{"compound": "FeOCl", "space_group": "Pmmn", "system": "2D sheet, 2L", "method": "LDA", "electronic density of states near the Fermi level (within about 0.2 eV) [states/eV per atom]": 1.060, "spin polarization around the Fermi energy [%]": -46.59, "maximum local spin moment [μ_B]": 3.078}
{"compound": "AgCuAl2", "space_group": "Pmm2", "system": "In substituting for Ag, 12.5% In", "method": "PBE", "cell parameter a [Å]": 2.904, "b lattice parameter [Å]": 4.278, "unit-cell parameter c [Å]": 5.051, "mean dopant–neighbour distance over the 12 closest atoms [Å]": 2.893, "relative change in volume per atom [%]": 2.116}
{"compound": "Cd₂MgPAs", "space_group": "P3m1", "method": "PET-OMat-S (machine-learned potential)", "remark": "without LO-TO splitting", "maximum zone-center phonon frequency (no LO-TO splitting) [1/cm]": 203}
{"compound": "GaInAs₂", "space_group": "Pmn2₁", "system": "(100) surface, film thickness 8.3 Å", "method": "PBEsol", "ionization potential (IP) [eV]": 5.15}
{"compound": "ZrBaTe₆", "space_group": "Amm2", "system": "2D sheet, 2L", "method": "vdW-DF-cx", "remark": "doubtful", "electronic density of states near the Fermi level (within about 0.2 eV) [states/eV per atom]": 0.375}
{"compound": "ZrSi₃O₈", "space_group": "P2/m", "method": "PBEsol", "V/N [Å^3/atom]": 9.0}
{"compound": "Si₃GeC₄", "system": "2D sheet", "method": "revTPSS", "electron affinity [eV]": 2.51}
{"compound": "PdTeSe", "space_group": "P3m1", "system": "neutral Pd interstitial, 27-atom cell", "method": "PBEsol", "electronic density of states near the Fermi level (within about 0.4 eV) [states/eV per atom]": 0.465}